{"formula": "HfZr2Pd4Sb4", "sg": "I-42m, no. 121", "xc": "r²SCAN", "B/G": 2.45, "v_l [km s⁻¹]": 4.54, "shear wave velocity [km s⁻¹]": 2.33, "Debye sound velocity v_D [km s⁻¹]": 2.61, "characteristic Debye temperature Θ [K]": 274, "κ_ph,min [W m⁻¹ K⁻¹]": 0.64}
{"formula": "BiB4O6(OH)3", "sg": "P-1, no. 2", "xc": "r²SCAN+rVV10", "Bi 6s electron count per atom (filled states)": 1.8, "centroid of the occupied Bi 6s PDOS (E_VBM = 0) [eV]": -7.62, "Bi 6p electron count per atom (filled states)": 1.3, "centroid of the occupied Bi 6p PDOS (E_VBM = 0) [eV]": -3.48, "H 1s electron count per atom (filled states)": 0.4, "centroid of the occupied H 1s PDOS (E_VBM = 0) [eV]": -6.62}
{"formula": "Sc2Hf", "sg": "C2/m, no. 12", "xc": "r²SCAN", "net magnetic moment μ [Bohr magnetons per atom]": 0.20}
{"formula": "Cu2NiF6", "sg": "C2/m, no. 12", "xc": "r²SCAN+U", "electron effective mass m_n* (density of states) [m₀]": 2.6, "electron effective density of states (Nc) at room temperature [per cm³]": 1e+20, "energy separation to the next conduction band of the same spin [eV]": 0.32, "ΔE from CBM to opposite-spin CBM [eV]": 2.60, "hole eff. mass [m₀]": 2.9, "effective hole mass for density of states calculations [m₀]": 2.4}
{"formula": "CuIrS2", "sg": "P21/m, no. 11", "xc": "r²SCAN", "elastic constant C11 [GPa]": 166, "elastic constant C12 [GPa]": 56.9, "elastic constant C13 [GPa]": 69.2, "elastic constant C22 [GPa]": 166, "elastic constant C23 [GPa]": 70.5, "elastic constant C33 [GPa]": 263}
{"formula": "PtGaAl", "sg": "F-43m", "xc": "r²SCAN", "cell volume per atom [Å³/atom]": 17.2}
{"formula": "VFeRuIr", "sg": "Pmmm", "xc": "r²SCAN", "real part of the dielectric function at 633 nm": 1.2, "imaginary permittivity ε″ at 633 nm": 42}
{"formula": "SrSn(PO4)2", "sg": "C2/m", "xc": "r²SCAN", "B/G": 1.56, "v_l [km s⁻¹]": 5.75, "shear wave velocity [km s⁻¹]": 3.38, "Debye sound velocity v_D [km s⁻¹]": 3.74, "characteristic Debye temperature Θ [K]": 470, "κ_ph,min [W m⁻¹ K⁻¹]": 1.2}
{"formula": "ZnTe", "sg": "R-3m, no. 166", "expt.": "ZnTe (F-43m): band gap 2.26 eV (bulk)", "xc": "HSE", "computed band-gap energy [eV]": 1.75}
{"formula": "TiCuAl2", "sg": "P4/mmm", "xc": "r²SCAN", "electronic DOS at the Fermi energy [per eV per atom]": 0.43}
{"formula": "Mn6Ni16As7", "sg": "Fm-3m, no. 225", "xc": "r²SCAN", "on-site magnetic moment m_Mn [μB]": 3.93}
{"formula": "TiTaIn2", "sg": "P4/mmm, no. 123", "xc": "r²SCAN", "remark": "metallic, and in good metals electrons carry most of the heat", "B/G": 1.92, "v_l [km s⁻¹]": 4.48, "shear wave velocity [km s⁻¹]": 2.48, "Debye sound velocity v_D [km s⁻¹]": 2.76, "characteristic Debye temperature Θ [K]": 307, "κ_ph,min [W m⁻¹ K⁻¹]": 0.73}